Computed values

| Crystal | Symmetry | Functional | Remark | Result | measured |
|---|---|---|---|---|---|
| Sb2OS2 | P4/nmm | HSE06+D3 | - | calculated direct band gap 0.40 eV; mass density 5.64 g/cm3; formation energy ΔE_cp relative to the most competing phases 61 meV atom⁻¹ | Sb2OS2 (kermesite, P-1): density = 4.6 g/cm³ (specific gravity of natural mineral) |
| monoclinic magnesium mercury selenide Mg₂HgSe₃ | Cc | DFT-HSE06 | - | calculated direct band gap 2.15 eV; calculated electronic band gap E_g with SOC included 2.04 eV | - |
| ZnAl2GeN4 | I-42m | DFT-HSE06 | - | calculated direct band gap 4.28 eV | - |
| trigonal SnTl₂P₂S₆ | P-3m1 | DFT-HSE06 | - | calculated direct band gap 1.26 eV; calculated electronic band gap E_g with SOC included 1.02 eV | - |
| orthorhombic ordered InAs₀.₂₅P₀.₇₅ | Amm2 | DFT-HSE06 | - | calculated direct band gap 1.05 eV; calculated electronic band gap E_g with SOC included 0.99 eV; mass density 4.94 g/cm3; formation energy ΔE_cp relative to the most competing phases 6 meV atom⁻¹ | - |
| orthorhombic lithium carbide | Immm | DFT-HSE06 | - | calculated direct band gap 4.76 eV; mass density 1.36 g/cm3; formation energy ΔE_cp relative to the most competing phases 24 meV atom⁻¹ | density = 1.3 g/cm³ (orthorhombic) |
| InAlN2 | Pna21 | DFT-HSE06 | - | calculated direct band gap 2.81 eV; calculated electronic band gap E_g with SOC included 2.81 eV | Al0.5In0.5N (alloy, wurtzite, P63mc): optical gap = 2.56 eV (film, sputtered on sapphire, degenerate n-type 10^20-10^21 cm-3, Burstein-Moss shifted) |
| cubic calcium thulium oxide CaTm₂O₄ | Fd-3m | DFT-HSE06 | 4f levels left out | calculated direct band gap 5.81 eV | - |